DFT results

Compound & Case & Functional & Remark & Transition level above valence band of monolayer MoS2 (+1/0) [eV] & Transition level below conduction band of monolayer MoS2 (+1/0) [eV] & Transition level above valence band of amorphous HfO2 (+1/0) [eV] & Transition level below conduction band of amorphous HfO2 (+1/0) [eV] \\
\hline
an O vacancy near the interface of amorphous HfO2 on monolayer MoS2 & 3.0 Å into the amorphous HfO2 from interface 2, at a site bonded to 4 Hf & HSE06+D3(BJ) & one site in one model; one charge is only metastable; this method missed its lab check & 2.80 & -0.68 & 3.70 & 1.86 \\